Computed values

Crystal & Symmetry & Method & Calculated band gap [eV] \\
\hline
Pt₅SSe₈Te & No. 156 & r²SCAN+rVV10 & 0.0 \\